First-principles data

Q: What does DFT (r2SCAN) give for cubic NaSr4B3N6 in Im-3m?
A: The theoretical E_gap is 2.48 eV.

Q: What does DFT (r2SCAN) give for interstitial fluorine (F_i) in tetragonal Pd15InBi4 in P4/mmm?
A: The binding energy Eb of one inserted F atom is 1.14 eV, the lattice volume expansion due to a single fluorine interstitial is 16.7 Å^3 and the change in total magnetic moment of the cell on adding one F atom is 0.00 μB.